Simulation summary

compound & space group & case & functional & remark & result \\
\hline
titanium diboride & P6/mmm, No. 191 & Pt impurity, chemical potentials bounded by the elemental phases or spontaneous vacancy formation, competing compounds not considered & RPBE on r2SCAN geometries & the same calculation in r2SCAN missed its lab check; may not be converged with the cell's size; this route is in doubt & Q (V_Ti mechanism, equilibrium, Ti-rich, from the most stable site) 11.19 eV; Q (V_Ti mechanism, equilibrium, B-rich, from the most stable site) 6.21 eV \\
titanium monosilicide & Pnma, No. 62 & Cu impurity, chemical potentials bounded by the elemental phases or spontaneous vacancy formation, competing compounds not considered & optB86b-vdW on r2SCAN geometries & the same calculation in r2SCAN missed its lab check & Q (V_Ti mechanism, equilibrium, Ti-rich, from the most stable site) 9.23 eV; Q (V_Ti mechanism, equilibrium, Si-rich, from the most stable site) 4.59 eV \\